First-principles data

With r2SCAN meta-GGA, we obtain for Hf3ZrPd4Ge4 (Cm) an average nearest-neighbor distance around Zr (CN = 14) of 3.044 Å and an average nearest-neighbor distance around Hf (CN = 14) of 3.036 Å.